AlP3, (10-11) film, about 10 Å thick by LDA → E_vac − E_VBM 4.80 eV
yttrium scandium aluminum nitride YSc3Al4N8 (Cm), P_N defect (site 5 of 8), 12.5% P by GW (G0W0 from r2SCAN) → calculated maximum gap around the Fermi energy 2.139 eV, calculated electronic gap between occupied and empty levels 2.139 eV
zirconium oxide Zr3O2 (R-3c), (10-11) surface, 9.2 Å film by MS-PBEl (remark: doubtful: it includes the strain energy of another functional's geometry) → surface energy σ 1.59 J m⁻²
lead cadmium sulfide Pb4CdS5 (I4/m), (001) surface, 5.9 Å film by TM (remark: doubtful: it includes the strain energy of another functional's geometry) → surface energy σ 0.23 J m⁻²